Computed values

[rev-vdW-DF2] NbW2MoSe8 (Pmm2): volume = 21 Å³ per atom
[DFT-r2SCAN] VW₃MoC₄N (#8), uniaxially strained by +0.75% along [100]: volume = 10 Å³ per atom
[PET-OMat-S (machine-learned potential)] TmCo₃Ag₂ (#191): volume = 16 Å³ per atom
[optB88-vdW] ReTcO6 (P4/mmm): volume = 13 Å³ per atom